crystal  space group  system  theory  remark  result
InGaZnO4 (amorphous, bare surface)  -  Si atom (bonded to H and 3 C) of intact adsorbed SiHMe3, coverage 0.86 per nm²  HSE06 ΔSCF on r²SCAN+rVV10 geometries  not checked against measurements; one small patch, and a learned potential made the glass; at best metastable, as a reacted form is lower  core-level Si 2p3/2 binding-energy shift (relative to Si bonded to H and 3 C in gaseous SiHMe3) 0.75 eV
V_N near the Al2O3/GaN(0001) interface  -  6.2 Å into the GaN from interface 2, the N face, (000-1), of GaN against Al2O3, at a site bonded to 4 Ga, Fermi level at the VBM of GaN, against N2 molecules  HSE06  one site in one model; not checked against measurements  E^f (q = +3) 0.34 eV; E^f (q = +2) 0.77 eV; E^f (q = +1) 1.12 eV; E^f (q = 0) 4.13 eV; E^f (q = -1) 7.24 eV
single As dopant replacing a host atom 3.7 Å under the Rh(100) surface  -  -  BEEF-vdW on rescaled rev-vdW-DF2 geometries  the same calculation in rev-vdW-DF2 missed its lab check on pure metals  substitutional impurity formation energy (μ_As set by gaseous AsH3 minus 3/2 H2, μ_Rh by bulk solid Rh) -0.77 eV
bare Co(0001)  -  surface Co atom (bonded to 9 Co, and to Cl of the adsorbate; 0.1 Å above the adsorbate-free surface's top heavy atom; one of 7 alike) beside the adsorbed product of the step MoCl4* → MoCl3* + Cl* (earlier: MoCl5 dissociates at its bond to Cl), coverage 1.19 per nm²  r²SCAN on r²SCAN+rVV10 geometries  the product may have lower forms  ground-state QTAIM charge of Co 0.13 e; Bader atomic charge q(Co) in the core-hole final state, hole charge counted 0.01 e; Co atomic spin moment (ground state) 1.85 μ_B; Co local magnetic moment (spin part, with core hole) 0.52 μ_B; spread of the Co 2p3/2 initial-state shifts across like atoms (highest minus lowest) 0.06 eV
gaseous Ru(NMe2)⁻  -  triplet, anion of: (dimethylamido)ruthenium  PBE0-D3(BJ)//ωB97X-D3(BJ)  -  quintet-state electronic energy with respect to the triplet state 0.12 eV
Zr5Al3C  P63/mcm, no. 193  r2SCAN structure  r²SCAN + SOC + Boltzmann transport with a constant relaxation time  the same calculation in r2SCAN missed its lab check on Hall coefficients for a constant mean free path; so anisotropic that a polycrystal's value can lie far from the mean  ordinary R_H at 295 K (H ∥ a, low-field limit, negative if electron-like) -4.24 ×10⁻¹⁰ m³/C; 295 K low-field ordinary Hall coefficient (B along c, electrons negative, holes positive) 11.7 ×10⁻¹⁰ m³/C; directional mean of the ordinary Hall coefficient for ω_cτ ≪ 1 at 295 K (R_H < 0 for electrons) 1.06 ×10⁻¹⁰ m³/C
a-InGaZnO (In:Ga:Zn = 1:1:2)  -  Ga atom (with a share of the trapped electrons; neighbours O at 1.87, 1.87, 2.16 and 2.34 Å; nearest metal Ga at 2.68 Å; 1.59 Å from the defect) at an O vacancy (charge 0; the missing O was bonded to 2 Ga and 1 Zn; nearest metals Ga at 1.6 Å, Ga at 1.6 Å, Zn at 2.4 Å, Zn at 3.2 Å and Zn at 3.6 Å)  r2SCAN  such values missed their lab check; a learned potential made the glass  nuclear quadrupole coupling constant C_Q of ⁷¹Ga 28.4 MHz; asymmetry η_Q of the quadrupole coupling tensor 0.48
CCCC* → 2 C2* on Ru(0001)  -  -  optB88-vdW//rev-vdW-DF2  the same calculation in rev-vdW-DF2 missed its lab check; the barrier may be too low, as DFT didn't follow the whole path  activation energy (E_a) relative to the adsorbed reactant state 1.30 eV
the aqueous cleavage of the Si-O bond of Si(OSiH3)3-OH (a cluster model of SiO2) by F⁻ with NH4⁺  -  3 further explicit waters, etchant at 1 mol/L, its parts already together, an alternative to the lowest path found, associative path  ωB97M-V/SMD//B3LYP-D4  this method missed its lab check  Gibbs free energy barrier at 25 °C (largest rise from the reactants or any preceding minimum) 69.4 kJ/mol
bare cubic TaN(100), distorted  -  surface Ta atom (bonded to 5 N, and to N of the adsorbate; 0.6 Å below the adsorbate-free surface's top heavy atom) beside reacted N2O (split into N2 (on Ta) and O (on Ta)), coverage 0.65 per nm²  r²SCAN ΔSCF on r²SCAN+rVV10 geometries  its lab check passed, but had no case like this; the thin slab distorts; the surface is metastable, as it has a lower form; the slab is probably too thin, so it may be 0.4 eV off; its calibration, in a metal, may not carry over; other products may be lower  BE(Ta 4f7/2) relative to the Fermi edge with single-line experimental calibration 23.81 eV
clean W(110)  -  reaction Mo(MeCp)(CO)2(NO) → O* + C8H7MoNO2* (Mo(MeCp)(CO)2(NO) = dicarbonyl(methylcyclopentadienyl)(nitrosyl)molybdenum) at a full inhibitor layer of butanethiol (bound by BuSH → C4H9* + S* + ½ H2; 2.7 per nm²), 1.48 nm² cell  rev-vdW-DF2//r²SCAN+rVV10  not checked against measurements; its electronic state is in doubt; the inhibitors move aside, over an unknown barrier; the top may be a constrained point on the way into the layer  apparent barrier (transition state vs. separated reactants) 0.18 eV
wurtzite Al0.75Sc0.25N with 2.08% Mg and 2.08% Zr on the cation sublattice  -  stress-free, one quasi-random Al34Sc12ZrMgN48 cell  r2SCAN  -  v_L along c at constant D 9.19 km/s